Computed values

formula  space group  theory  net magnetization [Bohr magnetons per atom]
Li7TaO6  P1  DFT (r2SCAN)  0.0